Calculated properties

* an As dangling bond (backed by three Ga) near the interface of HfO2 on GaAs(110), 1.2 Å into the GaAs from interface 2, the lower (110) face of GaAs against HfO2, total charge 0, reaction: As• + HF → As-F + H: DFT-HSE06 (remark: one path at one site in one model; the dangling bond's spin starts on another atom; the released atom ends up bonded, not free; an end point may not be fully relaxed; the path dips below its start; the reactants have a lower arrangement; not checked against measurements) E_IS relative to neutral DB + HF(g) 0.38 eV